## AgIn5S8 (P-42m), at 300 K
r²SCAN+rVV10 results
v_median of heat carriers along the axis of smallest κ: 1.4 km s⁻¹
median phonon scattering time for heat-carrying modes in the direction of poorest heat conduction: 52 ps

## ordered Mg0.2Hg0.4Cd0.4Te (#119)
r²SCAN+SOC results
remark: The undoped crystal's own electrons and holes change the coefficient by 10 μV/K or more up to 10¹⁸ per cm³ at 600 K and up to 10¹⁹ at 900 K, and the second set's often at heavier doping and lower temperature too. Those values, of which some even have their sign reversed, hang on the gap, and on giving electrons and holes the same relaxation time. r2SCAN usually makes a gap too narrow. HSE06 gives these bands a gap of 0.77 eV
undoped electrical conductivity over relaxation time at 300 K: 0.00013 ×10¹⁸ per Ω m s
undoped electrical conductivity over relaxation time at 600 K: 0.033 ×10¹⁸ per Ω m s
undoped electrical conductivity over relaxation time at 900 K: 0.25 ×10¹⁸ per Ω m s